First-principles data

Crystal	System	Theory	Remark	Vibrational frequency in the harmonic approximation [cm⁻¹]
hydroxylated α-cristobalite SiO$_{2}$(101) (single silanols, 4.9 OH/nm²)	band of the skeletal bend at CH bonded to two C and Hf (the 2nd highest in wavenumber of 3 such; one mode per cell) at the reacting site after the step O-H* + Hf(MeCp)2Me(OMe) → O-Hf(MeCp)Me(OMe)* + MeCpH, 1.6 nm² cell	PBEsol	such values missed their lab check in r2SCAN+rVV10; the product may have lower forms	610